{"formula": "CdBaPCl", "sg": "#160", "xc": "PET-MAD-S 1.6 (machine-learned potential)", "mean atomic volume [Å^3/atom]": 29.6}
{"formula": "Ba3Sc4O9", "sg": "R-3", "case": "-2% biaxial strain in the (0001) plane", "xc": "PBEsol", "remark": "doubtful: the cell's symmetry or starting geometry may have kept it from a lower structure", "calculated E_g^dir [eV]": 3.634}
{"formula": "MnFe3S4", "sg": "P-42m", "xc": "HSE06", "max. atomic spin moment m_s [μ_B]": 4.082}
{"formula": "C14H12O8S4", "sg": "#2", "case": "+1% uniaxial strain along [001]", "xc": "rVV10", "remark": "doubtful: the cell isn't fully relaxed", "calculated energy gap [eV]": 0.72}
{"formula": "PtFr2F5", "sg": "#123", "xc": "r²SCAN", "crystal density [g/cm3]": 6.522, "average distance from each atom to its closest neighbor [Å]": 2.326, "a-axis length [Å]": 6.486, "unit-cell edge length c [Å]": 4.455, "⟨d⟩ from the Pt site to its 6 NNs [Å]": 2.070}
{"formula": "Pb2Ge3", "sg": "R3m", "xc": "PET-OMat-S (machine-learned potential)", "E_f [eV per atom]": 0.23}
{"formula": "Nb3ZrSe8", "sg": "#166", "case": "-1.2% biaxial strain in the (0001) plane", "xc": "vdW-DF-C09", "density of electronic states g(E) within roughly 0.4 eV on either side of the Fermi level [states/eV per atom]": 0.526}
{"formula": "Hg3MgSTe3", "sg": "#160", "xc": "PET-OMat-S (machine-learned potential)", "elastic stiffness coefficient c44 [GPa]": 11.07, "polycrystalline Poisson's ratio ν (Hill average)": 0.342, "longitudinal acoustic velocity (polycrystalline average) [km s⁻¹]": 2.873, "speed of sound (shear waves, polycrystal) [km s⁻¹]": 1.406, "Debye temperature derived from elastic moduli [K]": 145.5}